First-principles data

Sc4P2Se3 [C2/m] / HSE06 / average distance from the P site to its 4 nearest neighbors: 2.542 Å
SrCaP4O8 [Cm] / r2SCAN+D3(BJ) / average distance from the P site to its 4 nearest neighbors: 1.851 Å